First-principles data

bare TiN(100), surface Ti atom (bonded to 5 N, and to Si of the adsorbate; 0.1 Å below the adsorbate-free surface's top heavy atom) beside reacted SiHCl3 (split into Cl2HSi (on Ti) and Cl (on Ti)), coverage 0.86 per nm²
functional: PBEsol ΔSCF on r2SCAN+rVV10 geometries
remark: its lab check passed, but had no case like this; other products may be lower
Ti 2p3/2 CLS relative to the substrate component: -0.04 eV

rutile TiO$_2$–SnO$_2$ with (110) superlattice ordering, layer thicknesses of 3 and 1 cation planes, stress-free P1 structure
functional: PBEsol
remark: not checked against measurements; the rutile cell can't hold a distortion that may lower it
softest optical mode frequency at Γ (48 atoms per cell, LO-TO splitting not included): 49 cm^-1
maximum zone-center optical frequency ω$_{max}$ for the 48-atom cell excluding LO-TO splitting: 818 cm^-1

InGaZnO$_4$ (indium gallium zinc oxide) (space group P2/m, No. 10), vacant Ga site, ordered-cation model, ground-state structure for each q
functional: DD-r2SCAN
remark: not checked against measurements
relaxation volume for q = -3, E$_F$ at the VBM: 4.8 Å^3
charge-state -3 relaxation volume, Fermi level pinned to the conduction band edge: -6.2 Å^3
strain derivative of the defect formation energy, dE_f/dε, for biaxial tension in the (001) plane, q = -3, E$_F$ at the VBM: -275 meV/%
strain coefficient of the formation energy for uniaxial stress along [100], tension positive, charge state q = -3, E$_F$ = VBM: -41 meV/%

pair of neutral F and Zr atoms in vacuum, lab energies for F on stationary Zr, classical scattering off the repulsive wall of the lowest electronic state found
functional: scalar-relativistic r2SCAN
remark: not checked against measurements
nuclear stopping cross-section ε$_n$ at an incident energy of 121 eV: 93.1 eV Å²
nuclear stopping cross-section ε$_n$ at an incident energy of 362 eV: 172 eV Å²
nuclear stopping cross-section ε$_n$ at an incident energy of 1208 eV: 290 eV Å²
nuclear stopping cross-section ε$_n$ at an incident energy of 3625 eV: 392 eV Å²

Mo (space group Im-3m), free-standing 1.1 nm thick (100) film, 7 atomic layers, 300 K, current along [011]
functional: PBEsol + non-self-consistent spin-orbit coupling on rescaled r2SCAN geometries
remark: not checked against measurements; functionals differ widely on its moments
ballistic conductance per unit width at E − E$_F$ = -0.2 eV: 10.4 G₀/nm
ballistic conductance per unit width at E − E$_F$ = -0.1 eV: 13.4 G₀/nm
ballistic conductance per unit width at E − E$_F$ = +0.1 eV: 14.0 G₀/nm
ballistic conductance per unit width at E − E$_F$ = +0.2 eV: 14.1 G₀/nm

amorphous Ga-Zn oxide (Ga:Zn = 2:1), Ga atom (neighbours O at 1.81, 1.83 and 1.90 Å; nearest metal Ga at 3.06 Å; 2.05 Å from the defect) with the most spin in its sphere at an O vacancy holding one H (charge 0; as H on metal; the missing O was bonded to 3 Ga; nearest metals Ga at 1.6 Å, Ga at 2.1 Å, Ga at 2.1 Å, Zn at 3.4 Å and Ga at 3.5 Å)
functional: LAK on r2SCAN geometries
remark: a learned potential made the glass; this form is never the stable one in HSE06
spin-up minus spin-down s-electron count in the atomic PAW sphere: 0.056 electrons
l = 1 projected spin population in the atom's PAW augmentation sphere: 0.074 electrons
d component of the site-projected spin magnetisation (PAW sphere): 0.011 electrons

CCHCHCHCCHC adsorbed on the Ir(111) surface
functional: r2SCAN+rVV10//rev-vdW-DF2
remark: the same calculation in rev-vdW-DF2 missed its lab check
formation energy ΔE$_f$ with respect to gaseous CH$_4$ and H$_2$: 7.07 eV

substitutional tin on the indium site with additional hydrogen in the vicinity of the amorphous Al$_2$O$_3$/bixbyite In$_2$O$_3$(001) interface, located in bixbyite-type In$_2$O$_3$ at a distance of 0.9 Å from interface 1
functional: HSE06
remark: one site in one model
total spin magnetization in charge state +2: 0.00 μ_B

gas-phase reaction Nb(NtBu)H(NEt2)2 → Nb(NtBu)(NEt2) + HNEt2
functional: transition-state theory on CCSD(T)//PBE0-D3(BJ)
remark: not checked against measurements; the saddle lies below the separated products; a ground state's spin is unsure; the products need a change of spin
log10 of the first-order rate coefficient at the high-pressure limit, in s⁻¹, at 200 °C: -14.8
log10 of the first-order rate coefficient at the high-pressure limit, in s⁻¹, at 300 °C: -8.6
log10 of the first-order rate coefficient at the high-pressure limit, in s⁻¹, at 400 °C: -4.3

adsorbate-free monoclinic HfO$_2$($\bar{1}$11) surface, ordered monolayer of the carboxylic acid C13H10O2 (R-COOH → RCOO* + H*, R = biphenyl-4-yl, H* on a surface anion)
functional: r2SCAN+rVV10 on rev-vdW-DF2 geometries
remark: this kind of calculation missed its lab check
more stable of the coverages 2.29 and 4.58 by energy per molecule: 2.29 molecules/nm²

first intermediate in the aqueous cleavage of the Si-N bond of Si(NH2)2-NH in the ring Si(NH2)2NH(SiH2NH)2 (a cluster model of silicon nitride) by H3PO4, 3 further explicit waters, etchant at 1 mol/L, associative path; at this point: adduct
functional: B3LYP-D4/C-PCM
d(Si–N) for the bond to the leaving group: 1.787 Å
interatomic distance between Si and O in the new bond: 1.809 Å
bond angle between the newly attached and departing groups: 93 degrees

[Ir(H$_2$O)$_6$]3+ in water, oct., spin mult. 1
functional: B3LYP-D4/C-PCM with no outer waters
maximum harmonic frequency ω$_{max}$: 3751 cm^-1

gas-phase reaction GaMe2(NC4H8) → GaMe2 + NC4H8, NC4H8: pyrrolidino
functional: a collision-limit estimate on ωB97M-V//PBE0-D3(BJ)
remark: not checked against measurements
upper-bound log10 k(p→∞) at 200 °C, with k in s⁻¹: -16.7
upper-bound log10 k(p→∞) at 300 °C, with k in s⁻¹: -10.4
upper-bound log10 k(p→∞) at 400 °C, with k in s⁻¹: -6.0

C on Si's site near the interface of nitrided SiO2 on 4H-SiC(11-20), 0.9 Å into the 4H-SiC from interface 2, at a site bonded to 1 C + 2 N + 1 O
functional: HSE06
remark: one site in one model
total spin magnetization in charge state +1: 1 μ_B
shortest interatomic distance from the C atom to a bonded neighbour, O, charge state +1: 1.328 Å
q$_{IAO}$(C), charge state +1: 0.56 e
largest local magnetic moment by Hirshfeld analysis, on C, charge state +1: 0.57 μ_B

gas-phase reaction TaF4(OiPr) → TaF4(OH) + propene
functional: ωB97M-V//PBE0-D3(BJ)
remark: not checked against measurements
single-step enthalpy barrier at 298 K: 178.1 kJ/mol
one-step Gibbs energy of the transition state relative to the reactants at 298 K and 1 bar: 181 kJ/mol
one-step Gibbs energy of the transition state relative to the reactants at 500 K and 1 bar: 182 kJ/mol
one-step Gibbs energy of the transition state relative to the reactants at 700 K and 1 bar: 182 kJ/mol

reaction CuCl* + SiH3* → Cu* + SiH3Cl* on Cu(111)
functional: optB88-vdW//rev-vdW-DF2
remark: this method puts whole depositions too far uphill
energy change of the surface reaction, each species adsorbed on its own: 0.61 eV

amorphous TiO$_2$ film surface with an areal OH density of 4.1/nm², inhibitor layer of acetic acid (bound by AcOH + OH* → C2H3O2* + H2O), lateral cell area: 1.46 nm²
functional: optB88-vdW//r2SCAN+rVV10
remark: r2SCAN+rVV10 missed its lab check on layers' densities and losses; one patch of a glass that a learned potential made
θ$_{sat}$, until sites run out or further molecules gain over 1.0 eV less than the first: 4.1 molecules per nm²

AlN(10$\bar{1}$0) with 1 ML NH$_2$ atop surface Al and 1 ML H atop surface N (one per site), band of the antisymmetric N-H stretch of weakly hydrogen-bonded NH2 bonded to Al (3 modes per cell) at the reacting site after the step N-H* + HfCl4 → N-HfCl3* + HCl, lateral cell size 0.9 nm²
functional: PBEsol
remark: not checked against measurements; the product may have lower forms; rough, from few k-points
absolute IR intensity A per cell (E ∥ surface, both directions summed): 290 km/mol

CdTe (cadmium(II) telluride), H in an interstitial position, charge -1, C2v symmetry, atom: the defect's H, with 2 Cd as neighbours
functional: r2SCAN
highest single-atom vibrational wavenumber with all other atoms frozen: 1123 cm^-1
Einstein wavenumber along the intermediate principal axis (all other atoms fixed): 886 cm^-1
single-atom vibrational frequency in the softest direction with all other atoms frozen: 559 cm^-1

amorphous In-Ga-Zn oxide (In:Ga:Zn = 2:1:1), O atom (neighbours Zn at 1.97 Å (which has 4 O), In at 2.13 Å (5 O), In at 2.19 Å (5 O), In at 2.22 Å (5 O)), defect-free, quenched sample 1
functional: LAK ΔSCF on r2SCAN geometries
remark: not checked against measurements; a learned potential made the glass
oxygen 1s core-level binding energy minus its mean value in the film without defects: 0.46 eV

gas-phase reaction In(OtBu)3 + H2S → In(OtBu)2(SH) + tBuOH
functional: transition-state theory on PBE0-D3(BJ)
remark: not checked against measurements; the reactants first form a complex; the barrier from the reactants' complex may be much higher; at the collision or kT/h limit
log10 of the rate per molecule in s⁻¹ at a co-reactant partial pressure of 100 Pa and 200 °C: 6.8

single Pd atom on freestanding 1T-TiS$_2$ monolayer with two S vacancies at nearest sites on opposite faces, at the saddle point for penetration through the sheet
functional: r2SCAN+rVV10
structural deformation energy of the sheet: 0.59 eV

gas-phase reaction SiH3(NHEt) → SiH3 + NHEt
functional: a collision-limit estimate on CCSD(T)//PBE0-D3(BJ)
remark: not checked against measurements
upper-bound log10 k(p→∞) at 200 °C, with k in s⁻¹: -25.7
upper-bound log10 k(p→∞) at 300 °C, with k in s⁻¹: -18.0
upper-bound log10 k(p→∞) at 400 °C, with k in s⁻¹: -12.6

product complex of the gas-phase protolysis Rh(CH2CHCH2)3 + (CH3)3CNH2 → Rh((CH3)3CNH)(CH2CHCH2)2 + CH3CHCH2, spin multiplicity 1
functional: ωB97X-D3(BJ)
interatomic distance R(Rh-C) for the bond cleaved during the reaction: 2.26 Å
Mayer bond order for the rhodium–carbon bond that undergoes cleavage in the reaction: 0.97
interatomic distance R(H-N) for the bond cleaved during the reaction: 4.69 Å
Mayer bond order for the hydrogen–nitrogen bond that undergoes cleavage in the reaction: 0.00
Rh-N bond distance (bond that forms during the reaction): 2.09 Å
Mayer bond index of the Rh-N bond that the reaction creates: 0.65

excess Rh atom in non-crystalline InGaZnO$_4$, charge state +2, averaged over cells
functional: PBEsol on r2SCAN geometries
remark: not checked against measurements; a learned potential made the glass; charge or spin leaves the guest in some cells; a lower path may be missing
overall barrier to travel 10 Å from the most stable position: 3.22 eV

metal-ferroelectric-metal stack of (001)-oriented P4mm BaTiO$_3$ and Au(001) electrodes at zero bias, 17 cation planes thick, ending in BaO, fcc Au strained to fit the film, abrupt single-domain model
functional: TASK on r2SCAN+rVV10 geometries
remark: not checked against measurements
E$_z$ in the film (+z along the out-of-plane polarization): -1.7 MV/cm

bare (110) face of NiAl, surface Al atom (bonded to 6 Ni and 4 Al, and to C of the adsorbate; level with the adsorbate-free surface's top heavy atom) beside reacted CF (split into C (on Al and Ni) and F (on Al)), adsorbed at a surface density of 1.08 × 10¹⁴ per cm²
functional: r2SCAN ΔSCF on r2SCAN+rVV10 geometries
remark: its lab check passed, but had no case like this; other products may be lower
Al 2p3/2 CLS relative to the substrate component: 0.17 eV
initial-state contribution to the substrate-referenced aluminum 2p3/2 binding-energy shift: 0.33 eV
final-state relaxation term in BE(Al 2p3/2) − BE(substrate Al 2p3/2): -0.16 eV

the gas-phase reaction TaF5(AsH3) → TaF5 + AsH3
functional: a collision-limit estimate on ωB97M(2)//PBE0-D3(BJ)
remark: not checked against measurements
upper-bound log10 k(p→∞) at 200 °C, with k in s⁻¹: 12.2

OsH$_3$ + H⁻ channel of DEA to gaseous OsH$_4$
functional: B2GP-PLYP-D3(BJ)//ωB97X-D3(BJ)
remark: not checked against measurements
E$_{th}$ (thermochemical, 0 K): 2.40 eV

an O vacancy in amorphous In-Ga-Zn oxide (In:Ga:Zn = 1:3:6), mean over O sites bonded to 2 In + 1 Ga + 1 Zn
functional: r2SCAN
remark: a learned potential made the glass; not checked against measurements
energy relative to the mean O site, charge state +2: -0.37 eV

Si-N bond-breaking reaction in wet etching of silicon nitride (modeled as a Si(NH$_2$)$_3$-N(SiH$_3$)$_2$ cluster) by aqueous HF$_2$⁻ with NH$_4$⁺, extra explicit H2O: 3, etchant: 1 mol/L, preassociated, mechanism: associative
functional: ωB97M-V/C-PCM//B3LYP-D4
remark: this method missed its lab check; the change with temperature is unreliable; probably overstates the barrier, as another protonated group would leave first; a lower path may exist; ωB97M-V's Si-N barriers are far below those from measured etch rates
log10 of the Eyring rate constant per bond (s⁻¹) at 80 °C and 1 M preassociated etchant: -2.5

α-In$_2$Se$_3$-structured Ga$_2$S$_3$ single layer, ε$_{xx}$ = ε$_{yy}$ = +1%, uniform P → −P switching in a fixed cell
functional: r2SCAN
remark: not checked against measurements
switching barrier: 54.07 meV per 5-atom cell